Computed values

FeCo2Pt (I-4m2), (100) surface, 3.6 Å film by PBEsol+DMFT → theoretical energy band gap 0.00 eV
WPt5Zn4 (P4/mmm, No. 123), (101) surface plane, 5.5 Å thick layer by HSE03 → theoretical energy band gap 0.00 eV